First-principles data

monoclinic HfO2 (P21/c), interstitial Mo, charge +2, spin 1, about Ci symmetry, nucleus: Hf with 7 O at 2.03 to 2.23 Å, 3.83 Å from the atom with the most spin, mean of 2 alike; HSE06 (remark: hardly checked against measurements for such a metal; the ground state is unsure; the isotropic part lacks core polarization); principal ¹⁷⁷Hf hyperfine value (smallest in size): 5.58 MHz; principal ¹⁷⁷Hf hyperfine value (middle in size): 5.67 MHz; principal ¹⁷⁷Hf hyperfine value (largest in size): 6.76 MHz
HfZrO4 (Pc), vacancy of O next to a vacancy of O, polar orthorhombic phase, Hf and Zr in alternate (001) planes, charge -1, spin 1/2, on the O site with 2 Hf and 2 Zr at a mean 2.19 Å and the O site with 2 Hf and 2 Zr at a mean 2.19 Å, about C1 symmetry, nucleus: Hf with 6 O at 2.04 to 2.23 Å, 3.86 Å from the atom with the most spin; HSE06 (remark: hardly checked against measurements for such a metal; this charge is never the stable one; the isotropic part lacks core polarization); principal ¹⁷⁷Hf hyperfine value (smallest in size): 48.5 MHz; principal ¹⁷⁷Hf hyperfine value (middle in size): 50.8 MHz; principal ¹⁷⁷Hf hyperfine value (largest in size): 62.6 MHz
HfSiO4 (I41/amd), vacancy of Si, charge -2, spin 1, about C2 symmetry, nucleus: Hf with 8 O at 1.93 to 2.37 Å, 4.42 Å from the atom with the most spin, mean of 2 alike; HSE06 (remark: this charge is never the stable one; the isotropic part lacks core polarization); principal ¹⁷⁷Hf hyperfine value (smallest in size): 2.55 MHz; principal ¹⁷⁷Hf hyperfine value (middle in size): 2.63 MHz; principal ¹⁷⁷Hf hyperfine value (largest in size): 3.72 MHz